First-principles data

bare Ir(111), C atom (bonded to 3 H and Pt; C-Pt 2.03 Å; one of 2 alike) of intact adsorbed Pt(MeCp)Me3, coverage 0.98 per nm² by r2SCAN ΔSCF on r2SCAN+rVV10 geometries (remark: its lab check passed, but had no case like this; a charge-transfer final state, so the main line may lie higher) => C 1s XPS peak position on a Fermi-referenced binding-energy scale calibrated with one measured line 284.39 eV
Mo(PF3)6/SiH4/H2 thermal ALD of MoSi2 (dosed in that order) on Si-terminated t-MoSi2(112) (t = tetragonal), doses: 10 Pa for 2 s then 100 Pa for 10 s then 100 Pa for 10 s, with 5 s purges by a mean-field microkinetic model on rev-vdW-DF2 (worse than guessing on published processes) (remark: this model missed its lab check; saturation is unsure, as dense layers rebuild the surface; no growth of MoSi2; that may be false, as this functional puts deposition too far uphill) => net Mo growth per cycle at 400 °C 0.00 atoms/nm², net Si growth per cycle at 400 °C 0.00 atoms/nm²
β-Ga2O3 [C2/m], C on O's site, charge +1, spin 1/2, on the O site with 3 Ga at a mean 1.87 Å, about Cs symmetry, nucleus: C with 1 O at 1.45 Å and 3 Ga at 1.97 to 2.27 Å, part of the defect and with the most spin by HSE (remark: this charge is never the stable one) => A_iso(¹³C) 86.1 MHz, ¹³C anisotropic hyperfine parameter b (A∥ = a + 2b) 60.6 MHz, atomic spin population (Voronoi partitioning) 0.609 electrons, atomic s spin population ρs (PAW sphere) 0.023 electrons, p-orbital spin population in the atom's PAW sphere 0.325 electrons
the gas-phase abstraction ScCl3 + CH3 → ScCl2 + CH3Cl by transition-state theory with Eckart tunneling on PW6B95-D3(BJ)//ωB97X-D3(BJ) (remark: not checked against measurements; in ωB97M-V at 300 °C it's limited by the products' separation, so only an upper bound) => log10(k∞/cm³ molecule⁻¹ s⁻¹) at 100 °C -29.4, log10(k∞/cm³ molecule⁻¹ s⁻¹) at 200 °C -25.3, log10(k∞/cm³ molecule⁻¹ s⁻¹) at 300 °C -22.5, log10(k∞/cm³ molecule⁻¹ s⁻¹) at 400 °C -20.7
zirconium silicide ZrSi [Cmcm], native Zr interstitial by r²SCAN (remark: not checked against measurements; its lowest form is Zr on Si's site plus Si interstitial; a lower path may exist) => ΔVm along a -1.7 Å3, Vineyard prefactor for migration along a 10 THz, absolute value of the saddle-point imaginary phonon frequency for diffusion along a 2.3 THz
vacuum-separated HfO2 (100) slab containing 3 cation layers and constructed from the monoclinic structure (space group P21/c), before adsorption by r2SCAN+rVV10 (remark: not checked against measurements; it may have no barrier to the lower form; only metastable) => magnitude of the lateral cation–anion polar displacement at the film's mid-thickness 0.020 Å, magnitude of the out-of-plane cation–anion polar displacement at the film center 0.006 Å
amorphous SiOCN with 11% H (modelled as Si40O40N18C10H14), reaction Si-O + H2 → Si-H + H-O of one molecule with one Si-O bond, at one 1.68 Å bond picked for a low transition state, with the attacked Si bonded to 2 O, 1 N and 1 C, and the leaving O to 2 Si at an angle of 153° to the bond by r2SCAN+rVV10 (remark: barely checked against measurements; the glass is a bond-switching model; probably about 0.2 eV too low, to judge by coupled cluster on molecules) => transition state energy ETS (referenced to the free gas and pristine glass) 1.71 eV, activation energy relative to the molecule's lowest-energy state next to the bond 1.83 eV
gaseous P(CF3), name: (trifluoromethyl)phosphorus by ωB97M-V without VV10//ωB97X-D3(BJ) => dipole moment 1.59 D
clean (110) surface of NiAl, C atom (bonded to 2 Ni and 3 Al of the surface) of reacted CF (split into C (on Al and Ni) and F (on Al)), areal coverage of 1.08 per square nanometer by RPBE ΔSCF on r2SCAN+rVV10 geometries (remark: not checked against measurements; other products may be lower) => C 1s binding energy shift relative to C bonded to 4 H in gas-phase CH4, with the work function of the adsorbate-free surface added -3.64 eV
gas-phase dissociative electron attachment e⁻ + GeMe(OH)3 → GeMe(OH)2 + OH⁻ by PBE0-D3(BJ)//ωB97X-D3(BJ) (remark: not checked against measurements) => thermochemical onset at 0 K 2.82 eV
(0001)-oriented β-Si3N4 with surface concentrations of 6.0 × 10¹⁴ NH2/cm² and 6.0 × 10¹⁴ NH/cm², surface N atom (bonded to 2 H and Si, and to Ga of the adsorbate; donating an H bond to N; level with the adsorbate-free surface's top heavy atom) beside intact adsorbed GaMe3, areal coverage of 0.67 per square nanometer by r2SCAN on r2SCAN+rVV10 geometries => ground-state partial charge on N from Bader analysis -1.60 e, q_Bader(N) with the core hole (hole charge included) -1.44 e
the reaction Mo(OH)* → Mo* + OH* on Si-terminated Mo3Si(110) by optB88-vdW//rev-vdW-DF2 (remark: this method puts whole depositions too far uphill) => reaction energy with each species adsorbed separately 0.54 eV
diffusion of the pair of substitutional S and a vacancy on Si sites in bulk C11b WSi2 by GGA-PBEsol (remark: not checked against measurements) => migration energy barrier 1.22 eV
single copper atom on free-standing monolayer 1H-MoS2 with O in place of both S atoms of one column, initial adsorption site, periodic layer of 81 atoms per supercell by HSE06+rVV10 on r2SCAN+rVV10 geometries => absolute HOMO level on the vacuum scale, atom side -4.62 eV, LUMO energy relative to the vacuum level on the atom's side -4.12 eV
Cl on O's site in amorphous In-Ga-Zn oxide (In:Ga:Zn = 4:1:1), at an O site originally bonded to In at 2.11 Å, In at 2.11 Å, In at 2.11 Å, Fermi level at the conduction band minimum, against ½Cl2 and ½O2 by r²SCAN (remark: a learned potential made the glass; not checked against measurements; one site in one model; may include the glass's own relaxation; in a larger cell the conduction band may take its electrons) => formation energy in charge state -1 3.56 eV
bcc W(110) / one sheet of 2H-TaS2 / bcc W(110) junction, listed bottom to top, matched 11:8:11 in surface cells, largest strain 2%, twist angles 11° then 11° between close-packed rows of neighbouring layers, using the sheet's zigzag rows by LAK + Landauer transport (remark: the same calculation in r2SCAN missed its lab check on sharp joins of pure metals; an idealized interface) => area-specific resistance 10.0 fΩ m², average electron reflection coefficient 87.8 %, specific Landauer conductance (per unit area) 0.08754 ×10¹⁵ S/m²